1. amorphous SiO2 with 4.1 OH per nm², reaction O-H* + MoO2Cl2 → O-MoO2Cl* + HCl at a full inhibitor layer of 2,2,6,6-tetramethyl-3,5-heptanedione (enol) (bound by Hthd + OH* → C11H19O2* + H2O; 1.4 per nm²), less one molecule per cell,, 1.45 nm² cell, gas at 10 Pa: transition-state theory on ωB97M-V//r²SCAN+rVV10 (remark: not checked against measurements; one patch of a glass that a learned potential made; the slab has a lower form; with estimated vibrations) common logarithm of the net per-site reaction rate in s⁻¹ at 250 °C, competition from other reactions ignored 2.5, common logarithm of the net per-site reaction rate in s⁻¹ at 400 °C, competition from other reactions ignored 1.8, common logarithm of the net per-site reaction rate in s⁻¹ at 550 °C, competition from other reactions ignored 1.3